Simulation summary

CsMgH3 (space group R-3m), interstitial Cu | hybrid DFT (HSE06) | transition level (3+/+) above Ev: 0.42 eV | transition level (3+/+) below Ec: 3.26 eV | donor level (+/0) above Ev: 3.53 eV | donor level (+/0) below Ec: 0.15 eV
rubidium perrhenate (RbReO4) (space group I4_1/a), (001) surface plane, 2 O termination above RbRe, from the bulk band edges | hybrid DFT (HSE06) | ionization potential (IP): 8.67 eV